Simulation summary

Crystal	Symmetry	System	Method	Remark	Result
(010) monoclinic Ga2SSeTe surface	Cm, monoclinic	3.9 Å film	PBEsol	-	electron affinity 3.6 eV
Ru2Co3Al5	P4/mmm	-	PET-OMat-S (machine-learned potential)	-	volume 12 Å³ per atom
Ni$_{3}$Zn$_{3}$Ga	R$\bar{3}$m, rhombohedral	-	MACE-MPA-0 (machine-learned potential)	-	bulk modulus 120 GPa
SrB2PbO6	R-3	-	DD-RSH-CAM	doubtful	calculated widest gap near the Fermi level 5.342 eV
PdAuSn	I4mm, tetragonal	-	LDA	doubtful: it includes the strain energy of another functional's geometry	formation energy -0.3 eV per atom
BaInAuGe$_{2}$	I4mm, tetragonal	-	r²SCAN	-	density of states within about 0.4 eV of the Fermi level 0.349 states/eV per atom
Ga3NAsSb	Cm	neutral Sb-on-Ga antisite (site 1 of 3), 36-atom cell	HISS	-	density of states within about 0.4 eV of the Fermi level 0.118 states/eV per atom
Co$_{2}$Ni$_{3}$Cu$_{2}$	Cm, monoclinic	-	PET-OMat-S (machine-learned potential)	-	volume 11 Å³ per atom
WMo$_{3}$P$_{6}$As$_{2}$	Cm, monoclinic	neutral molybdenum-on-phosphorus antisite defect (Mo$_{P}$) (site 3 of 6), calculated in a cell of 36 atoms	PBEsol	-	density of states within about 0.4 eV of the Fermi level 0.265 states/eV per atom
chalcopyrite MgSiAs2	I-42d	Pd substituting for Si, 1 in 16	r2SCAN+rVV10	-	net spin moment of the cell 2 μB; largest spin moment on one atom 0.418 μB
InPO$_{4}$	I4$_{1}$/amd, tetragonal	germanium on the indium site (Ge$_{In}$), substituted fraction x = 1/6	r²SCAN	-	substitution energy 3.3 eV
(110) La$_{3}$AuS$_{6}$ surface	P$\bar{1}$, triclinic	3.6-Å-thick slab	HSE06	-	calculated smallest direct gap 1.859 eV
TaNb4Mo5	P4/mmm	(110) surface, 9.0 Å film	HSE06	doubtful: it includes the strain energy of another functional's geometry	surface energy 2.9 J/m²
(101) VIr$_{2}$ surface	I4$_{1}$/amd, tetragonal	11.2-Å-thick slab	PBEsol	-	density of states within about 0.2 eV of the Fermi level 0.955 states/eV per atom; spin polarisation near the Fermi level 3.21 %; largest spin moment on one atom 0.181 μB
Nb$_{3}$WSi$_{2}$C$_{6}$	P3m1, trigonal	neutral missing silicon atom (v$_{Si}$) (site 1 of 2), calculated in a cell of 36 atoms	vdW-DF-cx	-	density of states within about 0.4 eV of the Fermi level 0.466 states/eV per atom
(11$\bar{2}$0) Zr$_{4}$AuGaN$_{2}$ surface	P$\bar{6}$m2, hexagonal	8.1-Å-thick slab	HSE06	-	work function 3.1 eV
Ag$_{2}$Ti$_{2}$HfS$_{6}$	P$\bar{3}$1m, trigonal	neutral missing sulfur atom (v$_{S}$), 33-atom supercell, referenced to the pure elements	LDA	doubtful: it includes the strain energy of another functional's geometry	formation energy 3.1 eV
Pd2AgCu3	P4/mmm	-	r2SCAN+rVV10+SOC	-	density of states within about 0.2 eV of the Fermi level 0.232 states/eV per atom
Ge-III	-	substitutional manganese (Mn$_{Ge}$) (site 1 of 2), substituted fraction x = 1/48	HSE06	-	net spin moment of the cell 3 μB; largest spin moment on one atom 4.099 μB
NbPtS$_{2}$Te$_{2}$	P1, triclinic	-	r2SCAN+D3(BJ)	-	density 7.385 g/cm³; mean distance to the nearest neighbour 2.489 Å; mean distance from Te to its 3 nearest neighbours 2.789 Å
RhPt3	Fmmm	-	r²SCAN	-	lattice constant a 5.520 Å; lattice constant b 5.527 Å; lattice constant c 7.812 Å; density 19.18 g/cm³; mean distance to the nearest neighbour 2.760 Å; mean distance from Pt to its 12 nearest neighbours 2.762 Å
(010) AgCu$_{5}$ surface	Amm2, orthorhombic	6.6-Å-thick slab	PBEsol	-	work function 4.4 eV
H$_{2}$Cd$_{2}$O$_{3}$	P$\bar{3}$m1, trigonal	freestanding sheet, layer number N = 1	HSE06+D3	-	cleavage energy 0.4 J/m²
Mg2Cd3Se2Te3	Imm2	-	r²SCAN	-	volume 32 Å³ per atom